PBEsol on rescaled r2SCAN geometries gives an extra N atom in amorphous Ru70Ta30 (in one cell, at the highest saddle of the easiest endless path, with nearby atoms Ru 1.97, Ru 2.00, Ru 2.01, Ru 2.09, Ta 2.13, Ta 2.59 Å away, without zero-point energy) (remark: not checked against measurements; the glass itself settled at a site, which makes this unsure; a most stable site has a host atom moved to another place, and a lower one may have been missed; for H in metallic glasses such barriers are mostly above the measured ones; a learned potential made the glass) an activation energy of diffusion of 1.33 eV. r2SCAN predicts that one additional Cl atom incorporated in an amorphous W4N matrix (ensemble average over cells, no zero-point contribution) (remark: not checked against measurements; a most stable site has a host atom moved to another place, and a lower one may have been missed; an unconverged hop may be higher; for H in metallic glasses such barriers are mostly above the measured ones; a learned potential made the glass) has an activation energy of diffusion of 3.19 eV. PBEsol on rescaled r2SCAN geometries gives one additional B atom incorporated in an amorphous Ta2N matrix (ensemble average over cells, no zero-point contribution) (remark: not checked against measurements; a most stable site has a host atom moved to another place, and a lower one may have been missed; an unconverged hop may be higher; a site's energy may be too low, if the glass itself settled; for H in metallic glasses such barriers are mostly above the measured ones; a learned potential made the glass) an activation energy of diffusion of 3.11 eV. PBEsol on rescaled r2SCAN geometries gives one additional Cl atom incorporated in an amorphous Ta50Si20N30 matrix (in one cell, at the highest saddle of the easiest endless path, with nearby atoms Ta 2.24, Si 2.40, Ta 2.41, N 2.51, Ta 2.54 Å away, without zero-point energy) (remark: not checked against measurements; the glass itself settled at a site, which makes this unsure; for H in metallic glasses such barriers are mostly above the measured ones; a learned potential made the glass) an activation energy of diffusion of 4.31 eV.